First-principles data

- hydroxylated rutile SnO2(110), with 4.7 terminal OH and 4.7 bridging OH per nm², after replacing 9.3 OH per nm² by F, reaction OH(surface) + 1/2 F2(g) → F(surface) + 1/2 O2(g) + 1/2 H2(g), 1.29 nm² cell: rev-vdW-DF2//r²SCAN+rVV10 (remark: not checked against measurements; sensitive to the slab's thickness) mean energy of reaction for building up this coverage from zero -0.25 eV
- amorphous In-Ga-Zn oxide (In:Ga:Zn = 3:1:2), Zn atom (bonded to 4 O at 1.94 to 2.04 Å), defect-free, quenched sample 4: HSE06 on r²SCAN geometries (remark: such values missed their lab check; a learned potential made the glass) zinc-67 quadrupolar coupling C_Q 15.1 MHz
- the reaction CHNH* → CNH* + H* on Si-terminated C49-TiSi2(021) (axes a < c < b): RPBE//rev-vdW-DF2 E_a from the adsorbed reactant 0.88 eV
- interstitial H in amorphous In-Zn oxide (In:Zn = 2:1), mean over samples: r²SCAN (remark: a learned potential made the glass; the activation energy is too high, to judge by measurements) long-range E_m from the lowest-energy site in the +1 charge state 1.35 eV
- a single Ru adatom on Ru(0001) with Ta in a quarter of its top layer: r²SCAN+rVV10 (remark: functionals disagree on its spin; the added element's arrangement is assumed) shortest adatom–Ru bond length at the global-minimum site 2.41 Å, h_ad at the global-minimum site (zero at the clean surface's outermost atom) 1.73 Å, Bader charge at the preferred adsorption site -0.08 e, abs(μ_spin) on the adatom (Hirshfeld, lowest site) 1.47 Bohr magnetons
- gas-phase ion-pair dissociation e⁻ + CHFI₂ → CHFI⁺ + I⁻ + e⁻: B2GP-PLYP-D3(BJ)//ωB97X-D3(BJ) (remark: not checked against measurements) minimum energy thermochemically required for the reaction at 0 K 7.21 eV
- the aqueous oxidation of the Si-H bond of SiH(SiH3)2-H (a cluster model of silicon) by HO2⁻, 3 further explicit waters, etchant at 1 mol/L, multistep oxidation: B3LYP-D4/C-PCM (remark: this method missed its lab check) Gibbs free energy rise ΔG (25 °C, between the two barrier-defining points of ωB97M-V) 82.4 kJ/mol
- Ni(acac)2(ads) on Ni(111), acac: acetylacetonate: detailed balance with unit sticking on optB88-vdW//rev-vdW-DF2 (remark: the same calculation in rev-vdW-DF2 missed its lab check on binding energies) log10(k_des/s⁻¹) at 200 °C -2.7, log10(k_des/s⁻¹) at 300 °C 1.4, log10(k_des/s⁻¹) at 400 °C 4.3
- NiAl (No. 221), Hᵢ center: GGA-PBEsol (remark: not checked against measurements) relative formation energy of H (most stable site = 0) under extreme Ni-rich conditions, at which a native defect forms at no energy cost 0.00 eV, relative formation energy of H (most stable site = 0) under extreme Al-rich conditions, at which a native defect forms at no energy cost 0.33 eV, defect formation energy relative to the lowest-energy H site, with chemical potentials halfway between their extremes 0.00 eV
- NO adsorbed on bare TiN(111), ending in Ti, coverage 1.08 per nm², intact: rev-vdW-DF2 shortest bond length between an N atom of the adsorbate and an Ti atom of the surface 1.93 Å
- P42/nmc tetragonal ZrO₂, Sc on 6.25% of cation sites, compensating O vacancies on 1.56% of O sites, fully relaxed, single Zr₃₀Sc₂O₆₃ SQS: r²SCAN (remark: the same calculation in r2SCAN+rVV10 missed its lab check) orientationally averaged static dielectric constant, clamped cell 51.1, minimum principal value of the static relative permittivity tensor at fixed strain 19.3, intermediate principal static dielectric constant at constant strain 65.0, highest principal static relative permittivity at constant strain 69.0
- amorphous In-Ga-Zn-O (In:Ga:Zn = 4:2:3), O atom (bonded to 2 In and 1 Ga; 2.24 Å from the defect) at interstitial H (charge -1; as H on metal; nearest metals In at 1.8 Å, In at 2.0 Å, Ga at 2.1 Å, In at 2.6 Å and In at 3.5 Å): LAK on r²SCAN geometries (remark: such values missed their lab check; a learned potential made the glass; usually not the lowest form at this charge) ¹⁷O quadrupole coupling constant (C_Q) 5.56 MHz
- Ga₂O₃ (amorphous), mean spectrum of 32 random O atoms, no defects, spectrum broadened by 1 eV and calibrated in energy to the experimental ZnO peak: r²SCAN with a full core hole (remark: such values missed their lab check; a learned potential made the glass) O K-edge onset energy (σ = 0.25 Mb) 532.84 eV, E_centroid (O K-edge XAS, 528–548 eV) 538.95 eV, O K-edge XAS peak position (1st of 2 peaks) 534.5 eV, O K-edge absorption peak energy (2nd of 2 peaks) 538.5 eV
- CH3CCC(CH3)O adsorbed on Al/Rh-terminated RhAl(110): r²SCAN+rVV10//rev-vdW-DF2 (remark: the same calculation in rev-vdW-DF2 missed its lab check on binding energies) harmonic-oscillator adsorption free energy at 10 Pa, 200 °C -1.52 eV, harmonic-oscillator adsorption free energy at 10 Pa, 300 °C -1.20 eV, harmonic-oscillator adsorption free energy at 10 Pa, 400 °C -0.89 eV
- gas-phase reaction WF6 + Si(NH2)3 → WF5 + SiF(NH2)3, second reactant: a molecular model of a K centre, which is a threefold Si with an unpaired electron; surface modeled: silicon nitride: collision theory for hard spheres 5 Å across (remark: not checked against measurements; no saddle was found, and the real rate may be far lower; the pair has a much lower bound form, so the molecule may stay on the site instead; the pair may be trapped as a complex) log10 of an upper limit on the rate constant (cm³ molecule⁻¹ s⁻¹) at 100 °C in the high-pressure limit -9.5, log10 of an upper limit on the rate constant (cm³ molecule⁻¹ s⁻¹) at 200 °C in the high-pressure limit -9.5, log10 of an upper limit on the rate constant (cm³ molecule⁻¹ s⁻¹) at 300 °C in the high-pressure limit -9.5, log10 of an upper limit on the rate constant (cm³ molecule⁻¹ s⁻¹) at 400 °C in the high-pressure limit -9.4
- amorphous Ga-Zn-O with Ga:Zn = 2:1, O atom (bonded to 3 Ga at 1.84 to 1.93 Å), sample 2, generated by quenching, no defect introduced: LAK on r²SCAN geometries (remark: such values missed their lab check; a learned potential made the glass) ¹⁷O quadrupole coupling constant (C_Q) 5.03 MHz